Simulation summary

According to DFT-PBEsol, monoclinic TiGeN₂O(010) surface in Cc, No. 9 (thickness t = 9.0 Å) has an electron affinity of 3.33 eV.
According to SCAN+rVV10, monoclinic GaIn₂P₂As(010) surface in Cm, No. 8 (thickness t = 10.2 Å) has an electron affinity of 4.06 eV.